DFT results

At the HSE06 level, ordered LiGa₀.₅In₀.₅O₂ in C222₁, no. 20 shows a calculated band gap of 3.9 eV.
According to PBE+D3(BJ), the (010) face of FeB-type lanthanum monosilicide (4.0 Å thick film) has an ionization energy of 2.6 eV.